First-principles data

When orthorhombic RbNa$_{2}$BO$_{3}$ (Pmmn, orthorhombic) is calculated with a calculation of Eu²⁺'s light (r2SCAN+U ΔSCF and a learned potential's force constants), the luminescence bandwidth of divalent europium at 300 K is 319 meV.